Computed values

## Y2MgSe4 (space group Fd-3m), ion: Mg, by: vacancy, directions: 1
a search for hops corrected in HSE06 (with a learned potential, which alone relaxed some or all structures) results
V_Mg hopping barrier E$_{mig}$ for the easiest percolating pathway at the HSE06 level: 0.36 eV